Simulation summary

| Formula | Space group | System | Theory | Remark | ¹³⁹La isotropic hyperfine coupling constant [MHz] | Lanthanum-139 axial hyperfine parameter b (with A∥ = a + 2b) [MHz] |
|---|---|---|---|---|---|---|
| hexagonal La2O3 | P-3m1 | vanadium (V, which isn't a vacancy) on La's site, charge +1, spin 1/2, about Cs symmetry, nucleus: La with 7 O at 2.32 to 2.73 Å, 3.39 Å from the atom with the most spin | PBEsol on HSE06 geometries | hardly checked against measurements for such a metal; the isotropic part lacks core polarization | 55.2 | 2.39 |